Simulation summary

initially adsorbate-free Cu(111) slab with F added at an areal density of 4.6 nm⁻², recoil ejection of CuF from the surface, kick along the outward normal to the group CuF as a whole with ligands that it shared with its neighbours, which has 9 Cu-Cu and 2 F-Cu bonds to the surface and whose Cu lies 1.45 Å below the highest atom, 0.66 nm² cell at 0 K, one trajectory after a recoil of 5.387 eV; r²SCAN molecular dynamics (remark: may be off, as the trajectory didn't conserve energy well); F_restoring on CuF at t = 155.03 fs: 0.31 eV/Å